Within r2SCAN+rVV10, β-MgCl2 (P-3m1) is found to have a calculated band-gap energy of 6.33 eV. When MgCl2 (R-3m) is measured, the band gap is 9.2 eV.